Simulation summary

compound & space group & functional & remark & result \\
\hline
WZrGe2 & P-6m2 & DFT-PBEsol & - & elastic constant C33 291.6 GPa; elastic constant C44 109.7 GPa; Drude plasma energy (mean over directions) 4.776 eV; Drude plasma energy (in the basal plane) 5.297 eV; Drude plasma energy (along c) 3.509 eV; resistivity times mean free path, ρλ (mean over directions) 13.83 10⁻¹⁶ Ω m² \\
Zr4PtCu & I422 & DFT-PBEsol & - & elastic constant C33 193.6 GPa; elastic constant C44 34.91 GPa; Drude plasma energy (mean over directions) 3.197 eV; Drude plasma energy (in the basal plane) 2.878 eV; Drude plasma energy (along c) 3.754 eV; resistivity times mean free path, ρλ (mean over directions) 14.47 10⁻¹⁶ Ω m² \\
InAsO4 & I41/a & DFT (LDA) & - & elastic constant C33 196.2 GPa; elastic constant C44 43.44 GPa; Poisson's ratio (Hill average) 0.349; longitudinal speed of sound in a polycrystal 6.184 km/s; transverse speed of sound in a polycrystal 2.974 km/s; elastic Debye temperature 454.3 K \\
In2PtAg & P4/mmm & DFT-PBEsol & - & elastic constant C33 132.1 GPa; elastic constant C44 20.85 GPa; Drude plasma energy (mean over directions) 7.026 eV; Drude plasma energy (in the basal plane) 6.949 eV; Drude plasma energy (along c) 7.178 eV; resistivity times mean free path, ρλ (mean over directions) 11.78 10⁻¹⁶ Ω m² \\
trigonal Cu$_2$TiAs$_2$ & P$\bar{3}$m1 & DFT-PBEsol & - & elastic constant C33 180.8 GPa; elastic constant C44 51.61 GPa; Poisson's ratio (Hill average) 0.331; longitudinal speed of sound in a polycrystal 5.198 km/s; transverse speed of sound in a polycrystal 2.614 km/s; elastic Debye temperature 349.6 K \\
Ba4Zr3O10 & I4/mmm & HISS & - & elastic constant C33 260.0 GPa; elastic constant C44 67.82 GPa; Poisson's ratio (Hill average) 0.263; longitudinal speed of sound in a polycrystal 6.453 km/s; transverse speed of sound in a polycrystal 3.661 km/s; elastic Debye temperature 486.4 K \\
trigonal PtCu$_2$Al$_2$ & P3m1 & DFT-PBEsol & - & elastic constant C33 291.0 GPa; elastic constant C44 48.37 GPa; Poisson's ratio (Hill average) 0.320; longitudinal speed of sound in a polycrystal 5.009 km/s; transverse speed of sound in a polycrystal 2.578 km/s; elastic Debye temperature 352.3 K \\
hexagonal Ge$_3$C & P6$_3$mc & DFT-PBEsol & - & elastic constant C33 231.1 GPa; elastic constant C44 50.04 GPa; Poisson's ratio (Hill average) 0.281; Vickers hardness (empirical estimate) 7.347 GPa; longitudinal speed of sound in a polycrystal 5.332 km/s; transverse speed of sound in a polycrystal 2.944 km/s \\
tetragonal MgNi$_2$B$_2$ & I4/mmm & DFT-PBEsol & - & elastic constant C33 332.1 GPa; elastic constant C44 97.27 GPa; Drude plasma energy (mean over directions) 5.410 eV; Drude plasma energy (in the basal plane) 5.191 eV; Drude plasma energy (along c) 5.825 eV; resistivity times mean free path, ρλ (mean over directions) 7.802 10⁻¹⁶ Ω m² \\
MnAg2 & P4/nmm & DFT-PBEsol & not the ground state & elastic constant C33 147.8 GPa; elastic constant C44 63.09 GPa; largest spin moment on one atom 3.232 μB; Poisson's ratio (Hill average) 0.325; longitudinal speed of sound in a polycrystal 4.351 km/s; transverse speed of sound in a polycrystal 2.216 km/s \\
tetragonal Hf$_2$Pd$_3$Ag & P4mm & DFT-HSE06 & - & elastic constant C33 250.0 GPa; elastic constant C44 67.12 GPa; Poisson's ratio (Hill average) 0.316; longitudinal speed of sound in a polycrystal 4.403 km/s; transverse speed of sound in a polycrystal 2.282 km/s; elastic Debye temperature 294.1 K \\
Ba2Sr2Bi2O & I4/mmm & DFT-PBEsol & - & elastic constant C33 58.83 GPa; elastic constant C44 20.10 GPa; highest zone-centre vibration of the computed cell 219.6 cm⁻¹; Poisson's ratio (Hill average) 0.257; longitudinal speed of sound in a polycrystal 3.296 km/s; transverse speed of sound in a polycrystal 1.886 km/s \\
tetragonal HgCd$_3$Te$_4$ & I$\bar{4}$2m & DFT-r2SCAN & - & elastic constant C33 51.53 GPa; elastic constant C44 19.89 GPa; Poisson's ratio (Hill average) 0.344; longitudinal speed of sound in a polycrystal 3.098 km/s; transverse speed of sound in a polycrystal 1.509 km/s; elastic Debye temperature 153.8 K \\
BaBiAsO6 & P312 & DFT (LDA) & - & elastic constant C33 114.7 GPa; elastic constant C44 38.92 GPa; Poisson's ratio (Hill average) 0.321; longitudinal speed of sound in a polycrystal 4.925 km/s; transverse speed of sound in a polycrystal 2.530 km/s; elastic Debye temperature 342.7 K \\
tetragonal Sc$_2$HfIn$_3$ & P4/mmm & DFT-PBEsol & - & elastic constant C33 123.8 GPa; elastic constant C44 69.13 GPa; Drude plasma energy (mean over directions) 3.809 eV; Drude plasma energy (in the basal plane) 4.170 eV; Drude plasma energy (along c) 2.960 eV; resistivity times mean free path, ρλ (mean over directions) 14.60 10⁻¹⁶ Ω m² \\
tetragonal LaYP$_2$ & P4/mmm & DFT-HSE06 & - & elastic constant C33 188.8 GPa; elastic constant C44 44.72 GPa; Poisson's ratio (Hill average) 0.222; longitudinal speed of sound in a polycrystal 5.742 km/s; transverse speed of sound in a polycrystal 3.433 km/s; elastic Debye temperature 385.3 K \\